vapor-phase conversion of IrH(PF3)3 into IrH2(NH2)(PF3)3 via NH3 oxidative addition by ωB97X-D3(BJ) (remark: a species has a lower, rearranged form; the path may end in a higher isomer of the product; a species is a high-lying triplet, not what would really form) -> N···H distance for the cleaved bond in the product 3.63 Å, Mayer bond index for the cleaved N-H bond in the product 0.04, d(Ir–N) of the new bond in the product 2.04 Å, Mayer bond order of the new Ir-N bond in the product 0.76, d(Ir–H) of the new bond in the product 1.61 Å, Mayer bond order of the new Ir-H bond in the product 0.81